DFT results

Within DFT (PBEsol), In4YSc3N8 (P3m1, no. 156) (-2% biaxial strain in the (11-20) plane) is found to have an E_strain of 5.584 meV per atom and a mean in-plane normal stress in the tension-positive convention of -2.682 GPa.
AlInO3 (R3c) (+1.6% biaxial strain in the (0001) plane, other dimensions held) was studied in DFT (PBEsol), where its E_strain equals 7.824 meV per atom and its mean in-plane normal stress in the tension-positive convention equals 7.884 GPa.
Ca3CdF8 (Cmmm, no. 65) (-1% uniaxial strain along [001]) was studied in DFT (PBE), where its E_strain equals 0.449 meV per atom and its σ_uniaxial (tensile > 0) equals -0.832 GPa.
Within DFT (PBE), TiSiO4 (Cmmm) (+1.6% biaxial strain in the (010) plane) is found to have an E_strain of 9.909 meV per atom and a mean in-plane normal stress in the tension-positive convention of 10.72 GPa.
Within SevenNet-0 (machine-learned potential), TiO2(B) (+2.4% uniaxial strain along [010]) is found to have an E_strain of 4.274 meV per atom and a σ_uniaxial (tensile > 0) of 4.679 GPa.
Within PET-OMat-S (machine-learned potential), ZrNbCN (P4/mmm, no. 123) (+1.2% biaxial strain in the (001) plane) is found to have an E_strain of 6.306 meV per atom and a mean in-plane normal stress in the tension-positive convention of 6.903 GPa.
Pb2MgSe2Te (P-3m1, no. 164) (+2.4% uniaxial strain along [0001]) was studied in DFT (PBEsol), where its E_strain equals 2.587 meV per atom and its σ_uniaxial (tensile > 0) equals 1.306 GPa.
Within EAM (force field), L10 AgAu (P4/mmm) (+1% uniaxial strain along [100]) is found to have an E_strain of 0.553 meV per atom and a σ_uniaxial (tensile > 0) of 1.034 GPa.
ScInO3 (R3c, no. 161) (+2% biaxial strain in the (0001) plane, other dimensions held) was studied in DFT (PBEsol), where its E_strain equals 12.54 meV per atom and its mean in-plane normal stress in the tension-positive convention equals 8.188 GPa.
In7P3Sb4 (Imm2, no. 44) (+0.5% uniaxial strain along [100]) was studied in MACE-MPA-0 (machine-learned potential), where its E_strain equals 0.136 meV per atom and its σ_uniaxial (tensile > 0) equals 0.276 GPa.
Within r2SCAN+rVV10, Ti3Al (P63/mmc) (+1% uniaxial strain along [0001]) is found to have an E_strain of 0.993 meV per atom and a σ_uniaxial (tensile > 0) of 1.854 GPa.
BaAg2SnS4 (I222, no. 23) (+1% biaxial strain in the (001) plane, other dimensions held) was studied in DFT (PBEsol), where its E_strain equals 1.474 meV per atom and its mean in-plane normal stress in the tension-positive convention equals 1.058 GPa.
LaYSc2O6 (Cm) (+0.75% uniaxial strain along [100]) was studied in DFT (PBEsol), where its E_strain equals 0.232 meV per atom and its σ_uniaxial (tensile > 0) equals 0.976 GPa.
Within PET-OMat-S (machine-learned potential), tetragonal perovskite SrRuO3 (I4/mcm, no. 140) (+3% uniaxial strain along [001], other dimensions held) is found to have an E_strain of 8.458 meV per atom and a σ_uniaxial (tensile > 0) of 6.967 GPa.
CuPt-ordered In0.5Ga0.5Sb (-1.6% biaxial strain in the (0001) plane) was studied in DFT (PBE), where its E_strain equals 5.518 meV per atom and its mean in-plane normal stress in the tension-positive convention equals -1.525 GPa.
Within DFT (PBEsol), Re4As6S3 (R3m, no. 160) (-1% uniaxial strain along [11-20]) is found to have an E_strain of 1.005 meV per atom and a σ_uniaxial (tensile > 0) of -1.635 GPa.
Within PET-OMat-S (machine-learned potential), BaTeSe (Fmmm, no. 69) (-0.5% biaxial strain in the (010) plane) is found to have an E_strain of 0.448 meV per atom and a mean in-plane normal stress in the tension-positive convention of -0.393 GPa.
θ-CuGa2 (-2.25% biaxial strain in the (001) plane) was studied in MACE-MPA-0 (machine-learned potential), where its E_strain equals 5.544 meV per atom and its mean in-plane normal stress in the tension-positive convention equals -2.602 GPa.
A two-dimensional crystal of MoO3 (+0.75% biaxial strain in its plane) was studied in PET-OMAD-S (machine-learned potential), where its E_strain equals 0.967 meV per atom and its average in-plane stress (tensile positive) equals 1.127 N/m.
Within MACE-MPA-0 (machine-learned potential), SrGa2As2 (P2_1/c, no. 14) (-2% biaxial strain in the (001) plane) is found to have an E_strain of 3.597 meV per atom and a mean in-plane normal stress in the tension-positive convention of -1.150 GPa.
Within r2SCAN+D3(BJ), ordered MoS1.25Se0.75 (P3m1, no. 156) (+2% biaxial strain in the (0001) plane) is found to have an E_strain of 11.99 meV per atom and a mean in-plane normal stress in the tension-positive convention of 4.950 GPa.
A sheet of W2MoS6 (+0.8% uniaxial strain in its plane, at right angles to a shortest lattice vector) was studied in PET-MAD-S 1.6 (machine-learned potential), where its E_strain equals 0.785 meV per atom and its uniaxial membrane stress (negative in compression) equals 1.055 N/m.
Ag2Cu3Se4 (P-43m, no. 215) (-1.6% biaxial strain in the (001) plane) was studied in DFT (PBEsol), where its E_strain equals 1.456 meV per atom and its mean in-plane normal stress in the tension-positive convention equals -0.657 GPa.
Within PET-OMat-S (machine-learned potential), Ti4AlC2Sn (P-6m2, no. 187) (+6.75% shear strain between [11-20] and [0001]) is found to have an E_strain of 20.09 meV per atom and a shear component of the stress tensor of 6.354 GPa.
Within MACE-MPA-0 (machine-learned potential), In2GaAlO6 (R3, no. 146) (+0.75% uniaxial strain along [0001]) is found to have an E_strain of 0.478 meV per atom and a σ_uniaxial (tensile > 0) of 1.835 GPa.
NbMoPt4Si6 (Pm, no. 6) (-1.5% uniaxial strain along [010]) was studied in MACE-MPA-0 (machine-learned potential), where its E_strain equals 1.772 meV per atom and its σ_uniaxial (tensile > 0) equals -2.531 GPa.
Co3NiSi8 (R-3m, no. 166) (-2% biaxial strain in the (10-10) plane) was studied in PET-OMat-S (machine-learned potential), where its E_strain equals 8.807 meV per atom and its mean in-plane normal stress in the tension-positive convention equals -5.572 GPa.
Pb3S2Se (C2/m) (+4.5% shear strain between [001] and [010]) was studied in DFT (PBE), where its E_strain equals 3.399 meV per atom and its shear component of the stress tensor equals 0.862 GPa.
HfZrS2Se2 (P-3m1) (+3% uniaxial strain along [1-100]) was studied in MACE-MPA-0+D3(BJ) (machine-learned potential), where its E_strain equals 7.515 meV per atom and its σ_uniaxial (tensile > 0) equals 3.354 GPa.
Ba2FeVO6 (Pmm2, no. 25) (-1.6% uniaxial strain along [100]) was studied in MACE-MPA-0 (machine-learned potential) (remark: doubtful: it relaxed to a cell whose proportions differ from the given one's by over 8%), where its E_strain equals 1.578 meV per atom and its σ_uniaxial (tensile > 0) equals -2.289 GPa.
Within rev-vdW-DF2, SnGe3Se3Te (Pm, no. 6) (+5.4% shear strain between [100] and [010]) is found to have an E_strain of 9.604 meV per atom and a shear component of the stress tensor of 2.199 GPa.
Sc5InN6 (Cmmm, no. 65) (+4.5% shear strain between [100] and [001]) was studied in DFT (PBE), where its E_strain equals 11.40 meV per atom and its shear component of the stress tensor equals 6.880 GPa.